PBEsol gives W segregated at the Σ5 (210)[001] symmetric tilt grain boundary in bcc Mo (solute coverage of one atom per 0.89 nm²) (remark: only its sign in r2SCAN was checked against measurements) an effect of solute on work of separation, per solute atom, Rice-Wang (positive = cohesion-enhancing, negative = embrittling), ground-state solute site on either fracture surface of 0.01 eV.